We ran rev-vdW-DF2 on an overlayer of CH3C on the Si-terminated hexagonal MoSi2(10-11) surface (periodic surface cell of 1.07 square nanometres) (remark: not checked against measurements; the surface itself rearranges) and found that its average formation energy per adsorbate at a coverage of 7.5 nm⁻², relative to gas-phase CH4 and H2 is 1.87 eV, its average formation energy per adsorbate at a coverage of 8.4 nm⁻², relative to gas-phase CH4 and H2 is 1.92 eV, its average formation energy per adsorbate at a coverage of 9.4 nm⁻², relative to gas-phase CH4 and H2 is 2.14 eV and its average formation energy per adsorbate at a coverage of 10.3 nm⁻², relative to gas-phase CH4 and H2 is 2.33 eV.